gas-phase reaction B(allyl)Cl2 → BCl2 + allyl
functional: a collision-limit estimate on CCSD(T)//PBE0-D3(BJ)
remark: not checked against measurements; the program warned about an electronic state
upper-bound log10 k(p→∞) at 200 °C, with k in s⁻¹: -22.4
upper-bound log10 k(p→∞) at 300 °C, with k in s⁻¹: -15.2
upper-bound log10 k(p→∞) at 400 °C, with k in s⁻¹: -10.2

(101)-oriented α-cristobalite SiO2 with a single-silanol surface concentration of 4.9 × 10¹⁴ cm⁻², surface O atom (bonded to Si, and to Hf of the adsorbate; 0.3 Å below the adsorbate-free surface's top heavy atom) beside the adsorbed product of the step O-Hf(NEtMe)3* + H2Se → O-Hf(NEtMe)2(SeH)* + HNEtMe (earlier: Hf(NEtMe)4 binds at O-H and loses NEtMe as HNEtMe), adsorption density 0.61 nm⁻²
functional: r2SCAN ΔSCF on r2SCAN+rVV10 geometries
remark: its lab check passed, but had no case like this; the product may have lower forms
O 1s binding energy (referenced to the vacuum level of the adsorbate-free surface, calibrated to one measured line): 536.37 eV
EB(O 1s) − EB(substrate O 1s): -1.60 eV
O 1s CLS in the initial-state approximation, relative to the substrate peak: -0.89 eV
O 1s XPS shift due to final-state effects, measured from the substrate's own peak: -0.71 eV

gas-phase dissociation AlMe2(tBu)⁻ → AlMe2 + tBu⁻
functional: ωB97M-V//ωB97X-D3(BJ)
remark: not checked against measurements; the ion is at best metastable
ΔE of dissociation at 0 K: 3.16 eV

the reaction C2H5* → C2H4* + H* on N/Ti-terminated TiN(100)
functional: harmonic transition-state theory on rev-vdW-DF2
remark: this method missed its lab check on barriers
log10 of the forward rate constant in s⁻¹ at 200 °C: 1.5
log10 of the forward rate constant in s⁻¹ at 300 °C: 3.5
log10 of the forward rate constant in s⁻¹ at 400 °C: 5.0
300 °C reverse rate constant per site at unit coverages, log10(k/s⁻¹): 9.7

the reaction MoOCl4(g) + 5/3 Si3H8(g) → MoSi2(s) + 2 SiCl2(g) + SiO(g) + 20/3 H2(g)
functional: RPBE//rev-vdW-DF2
remark: this method missed its lab check, putting depositions too far uphill
electronic energy of reaction: 0.14 eV
reaction Gibbs energy at 200 °C with all gaseous species at partial pressures of 1 bar: -4.09 eV
reaction Gibbs energy at 300 °C with all gaseous species at partial pressures of 1 bar: -4.88 eV
reaction Gibbs energy at 400 °C with all gaseous species at partial pressures of 1 bar: -5.67 eV

reaction Al(N(CH3)2)3* + Co(tmeda)Cl2* → Al(N(CH3)2)3Cl* + Co(tmeda)Cl* on Al/Co-terminated CoAl(110), tmeda: tetramethylethylenediamine
functional: optB88-vdW//rev-vdW-DF2
remark: this method puts whole depositions too far uphill
ΔE_rxn (species adsorbed separately): -0.37 eV

periodic bulk crystal of Ga2O3 (space group C2/m), etch reaction 1/2 Ga2O3(s) + 3 Htfac(g) → Ga(tfac)3(g) + 1.5 H2O(g) (tfac = trifluoroacetylacetonate)
functional: RPBE//r2SCAN+rVV10
remark: only r2SCAN+rVV10 has a lab check's verdict
overall reaction energy per removed atom: -0.13 eV

amorphous multicomponent oxide with In, Ga and Zn cations in a mole ratio of 1:1:2, O atom (bonded to 2 In and 2 Zn; 3.82 Å from the defect) at interstitial H (charge -1; as a hydroxyl; nearest metals Zn at 2.5 Å, Zn at 2.5 Å, Zn at 2.6 Å, Ga at 2.7 Å and In at 2.8 Å)
functional: HSE06 on r2SCAN geometries
remark: such values missed their lab check; a learned potential made the glass; metals trap two of the electrons, and in HSE06 such forms are almost never as stable as charge +1; includes a lasting rearrangement of the glass
¹⁷O quadrupolar coupling constant C_Q: -2.40 MHz

surface reaction CH3N(CH)CH_ads → CH3NCH_ads + CH_ads over Ni(111)
functional: optB88-vdW//rev-vdW-DF2
remark: not checked against measurements
ΔE_rxn (species adsorbed separately): -0.55 eV

bare W(110) surface, tetraisopropoxohafnium adsorbed on a full inhibitor layer of aniline (bound by aniline → C6H6N* + ½ H2; 2.0 per nm²), 1.48 nm² supercell
functional: r2SCAN+rVV10
d_min(Hf_molecule–W_surface): 3.53 Å
d_min(O_molecule–W_surface): 2.18 Å
shortest distance from the molecule's Hf to an inhibitor's N: 2.32 Å
elevation of the precursor's Hf above the highest non-hydrogen atom of the undisturbed layer: 0.9 Å
sum of the Bader net atomic charges over the adsorbed molecule: -0.15 e

gas-phase dissociative ionization e⁻ + Hf(tBu)(OMe)3 → Hf(OMe)3⁺ + tBu + 2 e⁻
functional: r2SCAN-D4//ωB97X-D3(BJ)
remark: not checked against measurements
thermochemical onset at 0 K: 8.60 eV

Hf0.5Zr0.5O2 (polar orthorhombic, No. 29) doped with Ga on 3.12% of cation sites and F on 1.56% of anion sites, mechanically free, single SQS configuration Zr16Hf15GaO63F, uniform polarization flip, spacer layers turn polar and polar layers turn into spacers
functional: r2SCAN+rVV10
remark: not checked against measurements
energy difference between the reversed and initial states at fixed dopant positions: 15.1 meV per formula unit
half of the polarisation reversal 2P_s along the c-axis: 50.7 μC cm⁻²

an isolated pair of neutral Xe and Os atoms, lowest electronic state found, relative to the separate atoms
functional: scalar-relativistic PBE0
remark: not checked against measurements; lacks spin-orbit coupling, which matters here
interaction energy ΔE_int at 1.2 Å: 140.1 eV
interaction energy ΔE_int at 1.3 Å: 92.07 eV
interaction energy ΔE_int at 1.4 Å: 60.42 eV
interaction energy ΔE_int at 1.5 Å: 39.86 eV
interaction energy ΔE_int at 1.6 Å: 26.40 eV
interaction energy ΔE_int at 1.8 Å: 11.42 eV

the gas-phase oxidative addition Rh(acac) + HI → RhH(acac)I, acac: acetylacetonate
functional: PBE0-D3(BJ)//ωB97X-D3(BJ)
remark: the same calculation in ωB97M-V missed its lab check on transition metals' reaction enthalpies; a ground state's spin is unsure
H(products) − H(reactants) at 298 K: -194.8 kJ/mol

gaseous CoI(CO), name: carbonyliodocobalt
functional: ωB97M-V//ωB97X-D3(BJ)
remark: not checked against measurements; spin-contaminated; probably a little low, as the bonds to iodine come out too short
vertical electron affinity (VEA): 1.45 eV
vertical electron detachment energy of the anion: 1.99 eV

aqueous-phase reaction C3H7NO2S = C3H6NO2S⁻ + H⁺, ligand, in any protonation state: L-cysteinate
functional: ωB97M-V/SMD//B3LYP-D4 with no outer waters and a literature proton hydration energy
remark: this method missed its lab check; the method's mean absolute error on like measurements is 3.0 log units
acid dissociation constant (pKa) at 25 °C: 8.5
standard molar Gibbs energy of reaction at 25 °C: 48.7 kJ/mol

HF-induced splitting of Si(OSiH3)(OH)F-OSiH3 (SiO2 model cluster) at its Si–O bond under aqueous conditions, microsolvated by 3 extra waters, 1 mol/L etchant, associative route
functional: ωB97M-V/C-PCM//B3LYP-D4
remark: this method missed its lab check
Gibbs energy of activation at 25 °C taken as the largest increase from the reactants or any preceding minimum: 51.8 kJ/mol
log10 of the pseudo-first-order Eyring rate constant per bond in s⁻¹ at 25 °C and 1 mol/L etchant: 3.7

Ru(PhEt)(chd) adsorbed on Ru(10-15), PhEt: ethylbenzene, chd: 1,3-cyclohexadiene
functional: detailed balance with unit sticking on rev-vdW-DF2
remark: this method missed its lab check on binding energies; a bond is so stretched that an adsorbate may be little more than its pieces; some starts fell apart, so it may be short-lived
base-10 logarithm of the desorption rate constant in s⁻¹ at 200 °C: -40.7
base-10 logarithm of the desorption rate constant in s⁻¹ at 300 °C: -30.3
base-10 logarithm of the desorption rate constant in s⁻¹ at 400 °C: -23.0

Be–Hg pair (neutral atoms, isolated), lowest electronic state identified
functional: scalar-relativistic r2SCAN
highest occupied orbital eigenvalue εH at 0.15 Å: -5.83 eV
highest occupied orbital eigenvalue εH at 0.2 Å: -5.91 eV
highest occupied orbital eigenvalue εH at 0.25 Å: -5.97 eV
highest occupied orbital eigenvalue εH at 0.3 Å: -5.81 eV
highest occupied orbital eigenvalue εH at 0.35 Å: -5.53 eV
highest occupied orbital eigenvalue εH at 0.4 Å: -5.35 eV

amorphous Al2O3, reaction Al-O + H2O → Al-OH + H-O of one molecule with one Al-O bond, at one 1.83 Å bond picked for a low transition state and for a low product, with the attacked Al bonded to 5 O, and the leaving O to 3 Al at angles of 118° and 148° to the bond
functional: rev-vdW-DF2 on r2SCAN+rVV10 geometries
remark: the same calculation in r2SCAN+rVV10 missed its lab check on reaction energies; a learned potential made the glass; other bonds change too; the search is unsure in glasses with a metal; includes a lasting rearrangement of the glass
net reaction energy E_rxn (reference: molecule in vacuum and empty glass matrix, negative values favorable): -0.85 eV

a bilayer of α-In2Se3-type In2S3 (fourfold side up) on α-In2Se3-type In2S3 (fourfold side down) in AbBcA AbCcA stacking, sites lettered from the bottom, anions in capitals
functional: rev-vdW-DF2
remark: not checked against measurements; sensitive to the choice of valence shells
energy relative to AbBcA BcAaB stacking: 101.05 meV per unit cell
vdW gap d_vdW (atomic plane to atomic plane): 3.694 Å

atomic F adsorbed on 4H-SiC(0001), with one H on each top Si atom, coverage 1.02 per nm², reacted: on 1 Si, H came loose from the slab, and in the surface 1 Si-H bond opened
functional: r2SCAN+rVV10
remark: not checked against measurements; other products may be lower
reactive adsorption energy from the gas (negative if exothermic): -2.81 eV

carbon adatom on the (110) face of NiAl with both aluminum and nickel in the terminating layer
functional: rev-vdW-DF2
d_min(C–Ni), adsorbate C to surface Ni: 1.83 Å
d_min(C–Al), adsorbate C to surface Al: 2.04 Å

amorphous InGaZnO4 of low density (4.75 g/cm³), O atom (bonded to 1 Ga and 2 Zn; 2.95 Å from the defect) at interstitial H (charge +1; as a hydroxyl; nearest metals Ga at 2.4 Å, Ga at 2.6 Å, Zn at 2.7 Å, Zn at 2.9 Å and In at 3.2 Å)
functional: LAK on r2SCAN geometries
remark: such values missed their lab check; a learned potential made the glass
¹⁷O quadrupolar coupling constant C_Q: 4.97 MHz

Al atom inserted into amorphous HfSiO4, mean of per-cell minimum-energy sites
functional: HSE06 on r2SCAN geometries
remark: not checked against measurements; a learned potential made the glass; a charge between them is left out, as it didn't stay on the guest
trap level Et − Ev (3+/+): 4.17 eV

rock-salt MgO, Co_i defect
functional: r2SCAN with HSE06 band edges
remark: a lower state may be missing; less sure for a partly filled d or f shell; the host's gap may be too narrow
trap level Et − Ev (2+/+): 2.60 eV
trap depth Ec − Et (2+/+): 3.94 eV
trap level Et − Ev (+/0): 4.95 eV
trap depth Ec − Et (+/0): 1.59 eV
trap level Et − Ev (0/-): 6.26 eV
trap depth Ec − Et (0/-): 0.28 eV

amorphous multicomponent oxide with In, Ga and Zn cations in a mole ratio of 2:1:1, O atom (bonded to 3 In and 1 Ga; to 2 In and 1 Ga without the defect; 2.68 Å from the defect) at interstitial H (charge -1; as H on metal; nearest metals In at 1.8 Å, Ga at 2.4 Å, In at 2.6 Å, In at 3.2 Å and Zn at 3.4 Å)
functional: HSE06 on r2SCAN geometries
remark: such values missed their lab check; a learned potential made the glass; usually not the lowest form at this charge; includes a lasting rearrangement of the glass
¹⁷O quadrupolar coupling constant C_Q: 4.33 MHz

bimolecular surface step from Al(N(CH3)2)2* + TaF5* to Al(N(CH3)2)2F* + TaF4* on Al3Ta(110) terminated by Al atoms
functional: r2SCAN+rVV10//rev-vdW-DF2
remark: this method puts whole depositions too far uphill
ΔE_rxn (species adsorbed separately): -0.91 eV

HN(CH3)2 adsorbed on Cu(111)
functional: optB88-vdW//rev-vdW-DF2
remark: the same calculation in rev-vdW-DF2 missed its lab check on binding energies
adsorption free energy in the harmonic approximation at 200 °C and 10 Pa: 0.34 eV
adsorption free energy in the harmonic approximation at 300 °C and 10 Pa: 0.58 eV
adsorption free energy in the harmonic approximation at 400 °C and 10 Pa: 0.83 eV

wurtzite-structure GaN with 20.8% of its cation sites occupied by B, zero stress, one Ga38B10N48 special quasirandom structure (SQS), single-domain
functional: hybrid DFT (HSE06)
remark: not checked against measurements
stiffness matrix element C11: 423 GPa
stiffness matrix element C12: 144 GPa
stiffness matrix element C13: 101 GPa
stiffness matrix element C33: 422 GPa
stiffness matrix element C44: 112 GPa

short-circuited W(110)/Hf0.5Zr0.5O2(001)/W(110) capacitor with a polar Pca2_1 film, 8 cation planes thick, ordered alloy, bcc W strained to fit the film, abrupt single-domain model, polarization counted from cubic fluorite, with Y in place of all the outermost cations and 1/2 O removed for each outermost cation at its top interface, polarized away from the top interface, planes counted from the interface that the polarization points away from
functional: r2SCAN+rVV10
remark: not checked against measurements
electronic density of states D(EF) in cation layer 7: 0.0090 per eV per cation
electronic density of states D(EF) in cation layer 8: 0.22 per eV per cation

pristine Rh(111), surface Rh atom (bonded to 9 Rh, and to Cl and Al of the adsorbate; 0.1 Å above the adsorbate-free surface's top heavy atom) beside reacted AlMe2Cl (split into CH3AlCl (on Rh) and CH3 (on Rh)), adsorption density 1.01 nm⁻²
functional: PBEsol ΔSCF on r2SCAN+rVV10 geometries
remark: its lab check passed, but had no case like this; other products may be lower
Rh 3d5/2 BE (vs. EF, one-point calibration to experiment): 306.99 eV
EB(Rh 3d5/2) − EB(substrate Rh 3d5/2): -0.23 eV